With TASK, we obtain for a vacant Si site near the interface between a SiO2 overlayer and Si0.75Ge0.25(110) constrained to the in-plane lattice of Si (2.9 Å deep in Si0.75Ge0.25, measured from interface 1) (remark: one site in one model; one charge is only metastable; includes a wider rearrangement of the stack; its rebonding leaves an atom further out short of a bond; the same calculation in HSE06 missed its lab check) a trap energy ET − EV for the +1/0 transition, with respect to the Si0.75Ge0.25 valence band of -0.39 eV.